First-principles data

[LAK] HfTi5Zr2O2 in I4/mmm (remark: doubtful: it includes the strain energy of another functional's geometry): ΔH_mix relative to Hf3ZrO (Pm-3m) and Ti3ZrO (Pm-3m) = 12.93 meV atom⁻¹
[r2SCAN meta-GGA] HfTi2ZrO in P4/mmm (remark: doubtful: the cell and its end members may not have kept one structure): ΔH_mix relative to Hf3ZrO (Pm-3m) and Ti3ZrO (Pm-3m) = 11.82 meV atom⁻¹